Compound; System; Method; Remark; Enthalpy of mixing from the two-dimensional end members GeSe and GeTe of the same structure type [meV/atom]
ordered GeTe0.5Se0.5; two-dimensional (2D) nanosheet; WC; doubtful: it includes the strain energy of another functional's geometry; 10.23